Computed values

Formula & Case & Theory & Elastic strain energy [meV atom⁻¹] & Shear stress component [GPa] \\
\hline
high-temperature hexagonal barium aluminate & [1$\bar{1}$00], [0001] shear strain component = +5.4% & GGA-PBEsol & 2.210 & 1.332 \\